DFT results

additional C atom in a-Ta4N, in one cell, at the highest saddle of the easiest endless path, with nearby atoms Ta 2.03, Ta 2.04, Ta 2.25, Ta 2.26, Ta 2.28 Å away, without zero-point energy by RPBE on rescaled r2SCAN geometries (remark: not checked against measurements; for H in metallic glasses such barriers are mostly above the measured ones; a learned potential made the glass) → activation energy of permeation (per atom, from diamond) 0.62 eV
Al2O3 on As-terminated GaAs(001), As atom (bonded to 1 As at 2.51 Å and 2 Ga at 2.52 to 2.56 Å; 0.0 Å from the defect's centre; 0.8 Å into the GaAs from the interface) at an As dangling bond (backed by two Ga) (charge +1; 0.8 Å into the GaAs from the interface) in a stack by HSE06 ΔSCF (remark: atoms' shifts narrowly missed their lab check; one small model of the interface) → core-level As 3d binding-energy shift (relative to the same atom without the defect) 0.32 eV